AlMoF6 (space group R-3, rhombohedral) by r²SCAN -> net magnetic moment 0.38 μB per atom
La2MgVO6 (space group P2_1/c, monoclinic), double counting: following, kelvin: 1200 by PBEsol+DMFT at 1200 K, paramagnetic -> paramagnet's gap by DMFT 0.7 eV, paramagnet's largest lasting local moment along one axis by DMFT 1.0 μB, largest instantaneous local moment along one axis by DMFT 1.52 μB
Ni2PdO3 (space group P-3m1, trigonal) by r²SCAN -> formation energy -0.81 eV per atom
SrAl2 (space group Imma, orthorhombic) by derived from the RPA on formation and cohesion (on PBEsol's orbitals) -> formation energy of a compound per Sr atom by the RPA -0.96 eV
Co7Si (space group Im-3m, cubic), double counting: fixed, kelvin: 600 by PBEsol+DMFT at 600 K with a fixed double counting, paramagnetic -> paramagnet's gap by DMFT 0.0 eV, mass enhancement by DMFT 3.1, electronic heat capacity coefficient γ by DMFT, per formula unit 281.1 mJ/(mol K²), paramagnet's largest lasting local moment along one axis by DMFT 1.3 μB, largest instantaneous local moment along one axis by DMFT 1.76 μB
K4Tc2NCl9 (space group P4/mmm, tetragonal) by r2SCAN+rVV10 -> volume 26.1 Å³ per atom
LuAcS3 (space group Pnma, orthorhombic) by r2SCAN+rVV10 -> volume 23.6 Å³ per atom
BiCdO2Br (space group C2/m, monoclinic) by r²SCAN -> net magnetic moment 0.00 μB per atom